Simulation summary

Crystal	Space group	System	Theory	Calculated band gap [eV]
MgCd3Zn2S6	P3m1, trigonal	-	revM06	3.93
MgSc4Al5	P4/mmm, tetragonal	+3% isotropic strain within the (001) plane	mBEEF	0.00
SrPb3Ti4O12	Amm2, orthorhombic	-	DFT-HSE06	3.04
HfNb3O8	R-3m, rhombohedral	+2% isotropic strain within the (0001) plane	DFT-r2SCAN	0.00